the reaction RhF6* → RhF5* + F* on Rh(111) precovered with 9.9 H per nm², 1.01 nm² cell by RPBE//rev-vdW-DF2 (remark: any barrier to entering the layer is left out) → TS energy vs. gas-phase reactant -2.11 eV
individual nickel atom adsorbed on the (100) surface of copper under an equibiaxial compressive strain of 3% by PBEsol (remark: the same calculation in r2SCAN+rVV10 missed its lab check on metal adatoms) → energy of adsorption from the free atom (negative for stable adsorption) -4.052 eV
CaF2(111), reaction CaBr* + F* + SiBr4(g) → CaBr2* + SiFBr3(g) at a top Ca atom (originally bonded to 7 F), 1.52 nm² cell by ωB97M-V//r2SCAN+rVV10 (remark: not checked against measurements; a state may be metastable) → reaction energy of ligand uptake -0.69 eV
CO2(ads) on clean Ti(0001), coverage 0.84 per nm², intact by vdW-DF2 (remark: the same calculation in r2SCAN+rVV10 missed its lab check) → adsorption energy E_ads (negative = exothermic) -3.06 eV
tetragonal rutile SnO2, Ni dopant on a Sn site (Ni_{Sn}), charge -2, spin 1, about D2h symmetry, nucleus: O with 3 Sn at 2.04 to 2.09 Å, 4.69 Å from the atom with the most spin, mean of 2 alike by PBEsol on HSE06 geometries (remark: not a gapped ground state in this method) → isotropic hyperfine parameter a for ¹⁷O -3.90 MHz, ¹⁷O dipolar hyperfine coupling T (A∥ = a_iso + 2T) -0.69 MHz, quadrupolar coupling constant χ of oxygen-17 6.34 MHz, integrated spin magnetization in the atom's Voronoi volume 0.008 electrons
crystalline BP (F-43m) containing 3.12 Te_P impurities per hundred P sites (1.3×10²¹ cm⁻³), periodic array of neutral dopants, at the undoped r2SCAN lattice, no spin-orbit coupling by LAK on r2SCAN geometries (remark: the same calculation in HSE06 missed its lab check) → theoretical E_g(charged) − E_g(neutral) for the undoped host with as many extra electrons in jellium -0.011 eV, electron optical mass in the jellium-doped pure host at equal carrier density 0.416 m_0, unscreened ħω_p (undoped host, same electron count, jellium background) 2.11 eV
reaction Ir(hfac)(CO)2(g) + O2(g) → Ir(s) + CF3CHO(g) + 3/2 CF2O(g) + 7/2 CO(g), hfac: hexafluoroacetylacetonate by RPBE//rev-vdW-DF2 (remark: this method missed its lab check, putting depositions too far uphill) → electronic reaction energy ΔE_r -0.98 eV, reaction Gibbs energy at 200 °C with all gaseous species at partial pressures of 1 bar -4.47 eV, reaction Gibbs energy at 300 °C with all gaseous species at partial pressures of 1 bar -5.13 eV, reaction Gibbs energy at 400 °C with all gaseous species at partial pressures of 1 bar -5.78 eV
wurtzite Zn0.67Mg0.33O with 4.17% of the anions replaced by S, stress-free, one quasi-random Zn32Mg16O46S2 cell, uniform polarization reversal through the layered hexagonal structure by PBEsol (remark: not checked against measurements) → activation barrier for ferroelectric switching 77.5 meV per formula unit, energy difference between the reversed and initial states at fixed dopant positions 9.0 meV per formula unit, P_sp (half the switching charge along c) 80.8 μC/cm2
amorphous Al2O3 with 7.2 OH groups/nm², surface O atom (bonded to H and Al, and to Zr of the adsorbate; 0.5 Å below the adsorbate-free surface's top heavy atom) beside reacted Zr(NEtMe)4 (turned into C12H33N4Zr (with H from the slab, on O)), coverage 0.45 per nm² by r2SCAN+rVV10 (remark: one small patch, and a learned potential made the glass; the surface is metastable, as it has a lower form; other products may be lower) → r(O-H) 0.96 angstrom, r(O-Al) 1.91 angstrom, O(surface)-Zr(adsorbate) bond distance 2.24 angstrom
a-In–Ga–Zn–O with cation ratio In:Ga:Zn = 3:2:1, O atom (of a hydroxyl; neighbours Ga at 1.93 Å (which has 5 O), In at 2.23 Å (6 O); H at 0.987 Å; 0.99 Å from the defect) at interstitial H (charge +1; as a hydroxyl; nearest metals Ga at 2.4 Å, In at 2.6 Å, Ga at 2.7 Å, Ga at 3.1 Å and Ga at 3.2 Å) by LAK with a full core hole on r2SCAN geometries (remark: such values missed their lab check; a learned potential made the glass; includes a lasting rearrangement of the glass) → defect-induced shift of the same atom's O K-edge onset 2.09 eV, shift in the center of gravity of the O K-edge absorption relative to the same atom without the defect 0.94 eV
capacitor stack at 0 V (film: wurtzite Al0.75Y0.25N (0001), both electrodes: Zr-terminated ZrB2 (0001)), 8 cation planes thick, ordered alloy with zigzag chains of the rarer cation, AlB2-type ZrB2 strained to fit the film, abrupt single-domain model by PBEsol on r2SCAN+rVV10 geometries (remark: not checked against measurements; the electrode is strained by up to 5.6%; carriers spilled into the film in r2SCAN+rVV10, so barriers and fields reflect a pinned band edge, not the interface) → internal electric field along the film normal (positive along the polarization) 10.7 MV/cm
orthorhombic HfSi2 (space group Cmcm), freestanding NW (wire axis ∥ [100], D = 0.58 nm), 6 atoms per repeat, as Hf2Si4 by PBEsol on rescaled r2SCAN geometries (remark: not checked against measurements) → energy per atom relative to the bulk crystal at 0 K 1.613 eV per atom, energy relative to bulk, normalised to the nominal surface area (T = 0 K) 2.35 J/m^2
InGaZnO4 in the amorphous phase, In atom (with a share of the trapped electrons; neighbours O at 2.14, 2.18, 2.30 and 2.32 Å; nearest metal Ga at 2.61 Å; 1.52 Å from the defect) at an O vacancy with one H 2.6 Å away (charge -1; as H on metal; the missing O was bonded to 1 In, 1 Ga and 1 Zn; the metals nearest to the vacant site are In at 1.5 Å, Ga at 1.6 Å, Ga at 2.6 Å, Ga at 3.5 Å and Ga at 3.6 Å) by r2SCAN ΔSCF (remark: not checked against measurements; a learned potential made the glass; the structure isn't a minimum in HSE06; metals trap two of the electrons, and in HSE06 such forms are almost never as stable as charge +1; without the cell's charged background, about 0.2 eV higher per unit of positive charge) → In 3d binding energy relative to the average for indium in the defect-free film -0.48 eV
clean m-HfO2(-111), surface O atom (bonded to 2 Hf, and to Br of the adsorbate; 0.1 Å above the adsorbate-free surface's top heavy atom) beside reacted Br2 (split into Br (on Hf) and Br (on O)), coverage 0.76 per nm² by r2SCAN+rVV10 (remark: other products may be lower) → r(O-Hf) 2.20 angstrom, O(surface)-Br(adsorbate) bond distance 1.82 angstrom
non-crystalline In-Zn oxide of metal composition In:Zn = 1:3, O atom (neighbours Zn at 1.91 Å (which has 4 O), Zn at 1.93 Å (4 O), Zn at 1.97 Å (4 O), In at 2.27 Å (6 O); 3.56 Å from the defect) at an O vacancy holding one H (charge +1; as H on metal; the missing O was bonded to 1 In and 3 Zn; nearest metals In at 1.8 Å, Zn at 2.1 Å, Zn at 2.2 Å, Zn at 2.2 Å and In at 3.3 Å) by LAK ΔSCF on r2SCAN geometries (remark: not checked against measurements; a learned potential made the glass; without the cell's charged background, about 0.2 eV higher per unit of positive charge) → O 1s binding energy relative to the average for oxygen in the defect-free film -0.27 eV
gaseous AlMe2(iPr-amd)⁻, doublet, anion of: (N,N'-diisopropylacetamidinato)dimethylaluminium by ωB97X-D3(BJ) (remark: the ion is at best metastable) → Hirshfeld atomic charge of Al 0.46 e, Hirshfeld group charge of each methyl ligand -0.32 e, Hirshfeld charge on the N,N'-diisopropylacetamidinato ligand -0.82 e, Hirshfeld N_α − N_β for the Al atom 0.04, unpaired spin population on each methyl ligand from Hirshfeld analysis 0, Hirshfeld spin population on the N,N'-diisopropylacetamidinato ligand 0.95
zinc-blende InP (space group F-43m), Be on In's site next to N on P's site, in its lowest form at each charge by HSE06 (remark: the pair may not be bound) → E(2+/1-) - E_VBM 0.15 eV, shift per unit pressure of the (+2/-1) defect level measured from the valence band edge, E_T − E_V -140 meV/GPa, pressure coefficient of the energy separation from the (+2/-1) level up to the CBM 229 meV/GPa
α-cristobalite SiO2(101) slab bearing 4.9 single silanols (≡Si-OH) per square nanometer of surface, band of the O-H stretch of OH bonded to Hf and Si (one mode per cell) at the reacting site before the step Hf-O-H* + TiCl4 → Hf-O-TiCl3* + HCl (earlier: HfCl4 binds at O-H and loses Cl as HCl, then H2O replaces the grafted group's Cl with OH, releasing HCl (three times)), 1.6 nm² cell by PBEsol → mean length of the bonds involved in the stretch 0.982 angstrom
free-standing fluorite-type CeO2 (Fm-3m) nanosheet with (111) faces and 5 cation layers, with 1 × (3 O replaced by 2 N) on each face per 51 Å² cell by r2SCAN+rVV10 (remark: not checked against measurements) → distance between cation planes 1 and 2, counting inward from the surface (average of top and bottom faces) 3.065 angstrom, distance between cation planes 2 and 3, counting inward from the surface (average of top and bottom faces) 3.133 angstrom
amorphous In-Ga oxide (In:Ga = 1:1), O atom (bonded to 3 In and 1 Ga; 3.07 Å from the defect) at an O vacancy (charge +2; the missing O was bonded to 1 In and 2 Ga; nearest metals Ga at 1.9 Å, Ga at 2.1 Å, In at 2.4 Å, In at 3.4 Å and In at 3.6 Å) by r2SCAN (remark: such values missed their lab check; a learned potential made the glass; the sign means little, as η is near 1) → ¹⁷O quadrupole coupling C_Q (eQV_zz/h) -2.55 MHz, quadrupolar asymmetry 0.98
the aqueous cleavage of the W-O bond of WO2(OH)-OWO2OH (a cluster model of WO3) by acid hydrolysis with H3O⁺, 1 further explicit water, etchant at 1 mol/L, hydrolysis by r2SCAN-D4/SMD//B3LYP-D4 (remark: this method missed its lab check; includes the metal's uptake of water; the metal may hold too few waters; with so few waters the separated reactants lie too high, so the etchant seems too reactive; forms with a further bridge, which can be much lower, were left out) → ΔG of the reactant complex vs. separated reactants (25 °C) 4.1 kJ/mol, Gibbs energy ΔG of the post-reactive complex relative to the reactants at infinite separation (25 °C) 39.3 kJ/mol
reorganized amorphous Si3N4 network with fluorine and NH present, one impact of a neutral 25 eV H atom, incident along the normal, on a line that passes 1.77 Å from H 0.7 Å above the top and 1.30 Å from N at the top, slab at 0 K, depths below the host's highest atom, negative above it by r2SCAN molecular dynamics (remark: the total energy wasn't well conserved; one trajectory, not a mean; a learned potential made the glass) → lattice kinetic energy of the slab at time 5.7 fs 0.34 eV, lattice kinetic energy of the slab at time 6.2 fs 0.76 eV, lattice kinetic energy of the slab at time 18 fs 0.68 eV, lattice kinetic energy of the slab at time 31 fs 0.99 eV, lattice kinetic energy of the slab at time 44.4 fs 1.80 eV, lattice kinetic energy of the slab at time 58.4 fs 3.25 eV
hexagonal GaN (space group P6_3mc), primary knock-on gallium atom, wurtzite structure, bonded to 4 N, 192-atom cell at 0 K, kicked along [-0.7 1 -0.3 0.12], 50° from pointing at a bonded neighbour, on a line that passes 0.8 Å from the Ga atom 3.1 Å ahead, one trajectory after a recoil of 35.7 eV by r2SCAN molecular dynamics → distance of the primary knock-on atom (PKA) from its initial position at 57.61 fs 3.22 angstrom, distance of the primary knock-on atom (PKA) from its initial position at 87.96 fs 3.49 angstrom, distance of the primary knock-on atom (PKA) from its initial position at 129.76 fs 3.51 angstrom, distance of the primary knock-on atom (PKA) from its initial position at 194.95 fs 3.45 angstrom, distance of the primary knock-on atom (PKA) from its initial position at 290.02 fs 3.69 angstrom, distance of the primary knock-on atom (PKA) from its initial position at 436.63 fs 4.18 angstrom
a-In–Ga–Zn–O with cation ratio In:Ga:Zn = 2:3:1, Ga atom (bonded to 5 O; to 4 O without the defect; 2.60 Å from the defect) at interstitial H (charge +1; as a hydroxyl; nearest metals Ga at 2.6 Å, Ga at 2.6 Å, In at 2.7 Å, Zn at 2.8 Å and Ga at 2.8 Å) by r2SCAN (remark: not checked against measurements; a learned potential made the glass; includes a lasting rearrangement of the glass; without the cell's charged background, about 0.2 eV higher per unit of positive charge; with the core hole its sign may differ) → Ga 1s binding energy shift without final-state effects, relative to the Ga average in the defect-free film 0.14 eV, initial-state Ga 1s core-level shift (CLS) from the same atom's binding energy in the pristine structure 0.21 eV
silicon-rich a-SiN:H ([H] = 13 at.%, cell composition Si52N56H16), one Ar atom by r2SCAN on r2SCAN+rVV10 geometries (remark: not checked against measurements; the glass is a bond-switching model) → median over 5 cells of the minimum solution energy (relative to the free gas, negative if bound) 0.25 eV
ZrHfO4 (space group Pc), Co dopant on a Hf site (Co_{Hf}), polar orthorhombic phase, Hf and Zr in alternate (001) planes, charge 0, spin 5/2, about C1 symmetry, nucleus: O with 1 Co at 2.05 Å, 2 Zr at 2.13 to 2.25 Å and 1 Hf at 2.26 Å, 2.05 Å from the atom with the most spin by HSE06 (remark: a lower, rearranged state exists) → principal component of A(¹⁷O) with the smallest absolute value -6.19 MHz, intermediate-magnitude principal value of the ¹⁷O hyperfine tensor -7.26 MHz, largest-magnitude principal value of the ¹⁷O hyperfine tensor -18.9 MHz, core-polarization contribution to the ¹⁷O isotropic hyperfine coupling constant 3.81 MHz
hexagonal La2O3 (space group P-3m1), Cu on La's site, charge +2, spin 1, about C1 symmetry, nucleus: O with 5 La at 2.67 to 2.78 Å and 2 O at 2.95 to 2.98 Å, with the most spin, mean of 2 alike by r2SCAN on HSE06 geometries (remark: a lower, rearranged state exists) → quadrupolar coupling constant χ of oxygen-17 -14.1 MHz, integrated spin magnetization in the atom's Voronoi volume 0.792 electrons
gaseous Ti(OH)2I2 by ωB97X-D3(BJ) → electric dipole moment 0.66 D
Si dangling bond (backed by two O and one Si) with added OH near the interface of SiO2 on Si(001) (model 2), 0.9 Å into the amorphous SiO2 from interface 1 by HSE06 (remark: one site in one model) → net magnetic moment (spin only) in charge state 0 0.00 μB
bare Si(001)-2×1, band of the Ge-Si stretch of SiH bonded to two Cl and Ge (one mode per cell) at the reacting site after the step SiH2Cl2(g) → SiHCl2* + H* (at the two atoms of one dimer (bare Ge and bare Ge)), 2.4 nm² cell by rev-vdW-DF2 (remark: the product may have lower forms) → band position (harmonic approximation) 338 cm⁻¹
the reaction SiH3N(CH3)2* → N(CH3)2* + SiH3* on Si-terminated CoSi2(111) precovered with 6.3 CH2CHCH2 per nm², 1.12 nm² cell by r2SCAN+rVV10//rev-vdW-DF2 (remark: the same calculation in rev-vdW-DF2 missed its lab check on clean surfaces' barriers; the barrier may be too high, as the path starts above the reactants' lowest state; the surface itself rearranges; the layer rearranges into a higher form than its reference, and a lower one may exist; the search may have missed a lower arrangement of the layer; the barrier may be too low, as DFT didn't follow the whole path; a lower path may have been missed) → TS energy vs. gas-phase reactant 7.13 eV
hexagonal InN (space group P6_3mc), wurtzite structure, in tension along [0001], other stresses relaxed by r2SCAN → volume strain ε_V in tension at ε = 1% 0.5 %, volume strain ε_V in tension at ε = 2.5% 1.2 %, volume strain ε_V in tension at ε = 5% 2.5 %, volume strain ε_V in tension at ε = 7.5% 3.9 %, volume strain ε_V in tension at ε = 10% 5.5 %, volume strain ε_V in tension at ε = 12.5% 7.3 %